Simulation summary

Task: estimate the DFT-LDA result for In3B4N7 [Cm] (at 2 GPa).
Answer: calculated band gap 1.90 eV

Task: estimate the rev-vdW-DF2 result for ZnCdPb₂O₄ [P4mm].
Answer: calculated band gap 0.98 eV

Q: What does GW (G0W0 from PBE) give for SnO₂ [Fd-3m]?
A: The calculated band gap is 4.02 eV.
Experiment gives SnO2 (phase not stated) a band gap of 3.6 eV (macroscopic bulk).

Task: estimate the GW (G0W0 from PBE) result for K₂ClI [P4/mmm] (with the lattice vectors of Tl₂ClI).
Answer: calculated band gap 6.57 eV

Task: estimate the PBE0@PBE result for corundum-type In₂O₃ [R-3c] (+2.25% strain applied along the [11-20] axis).
Answer: calculated band gap 3.25 eV
When unstrained In2O3 (corundum (α), R-3c) is measured, the optical gap is 3.7 eV.

Task: estimate the HSE06@PBE result for Zn₂InAlO₅ [P6₃/mmc].
Answer: calculated band gap 3.45 eV

Q: What does HSE06@PBE give for Ga5AlN6 [P31m] (+0.75% biaxial strain in the (0001) plane)?
A: The calculated band gap is 3.24 eV.

Task: estimate the HSE06 hybrid DFT result for Mg₂TiGeO₆ [R3] (with the lattice vectors of Mg₂SnGeO₆).
Answer: calculated band gap 4.64 eV

Task: estimate the GW (G0W0 from PBE) result for Li₂IBr [P4/mmm].
Answer: calculated band gap 6.20 eV

Task: estimate the MS2 result for NbSSe [P6₃mc].
Answer: calculated band gap 0.00 eV

Q: What does SCAN give for BaSr₂Sn₃O₆ [C2] (ε_biax = -2.4% in the (001) plane)?
A: The calculated band gap is 0.40 eV.

Task: estimate the HSE06@PBE result for MgS [P3m1] (ε_biax = -1% in the (0001) plane).
Answer: calculated band gap 4.40 eV

Q: What does DFT (PBEsol) give for LiZr₂S₄ [C2/m] (-3.6% biaxial strain in (100), no Poisson relaxation)?
A: The calculated band gap is 0.00 eV.

Task: estimate the GLLB-SC result for a sheet of WMoTe4 (-1.5% uniaxial strain in its plane, at right angles to a shortest lattice vector).
Answer: calculated band gap 1.73 eV

Q: What does r2SCAN+rVV10 give for a freestanding sheet of Hf₂ZrTi₂S₁₀ (uniaxial strain of +1% in the sheet plane, transverse to the shortest primitive vector)?
A: The calculated band gap is 0.87 eV.

Task: estimate the GW (G0W0 from PBE) result for InAlPAs [R3m].
Answer: calculated band gap 1.49 eV